DFT results

## Hf2Ag (I4/mmm)
DFT (PBEsol) results
remark: without LO-TO splitting
highest Γ-point phonon frequency: 161 1/cm